{"formula": "CuIrSc2", "sg": "Fm-3m", "xc": "vdW-DF3-opt1", "average DOS within approximately ±0.2 eV of the Fermi level [states/eV per atom]": 0.598, "mean Fermi speed [10⁵ m/s]": 4.881, "Hill shear modulus [GPa]": 48.42, "Young's modulus (Voigt–Reuss–Hill average) [GPa]": 130.1, "elastic stiffness c11 [GPa]": 181.2, "elastic stiffness c12 [GPa]": 117.0}
{"formula": "Ga2Co4TaMg", "sg": "P4/mmm", "case": "+0.75% uniaxial strain along [110]", "xc": "PBEsol", "average DOS within approximately ±0.2 eV of the Fermi level [states/eV per atom]": 0.637, "electron spin polarization in an energy window around E_F [%]": 41.99, "largest single-site spin moment (m_max) [Bohr magnetons]": 0.294, "elastic strain energy [meV atom⁻¹]": 0.121, "longitudinal stress in uniaxial tension (+) or compression (−) [GPa]": 0.596}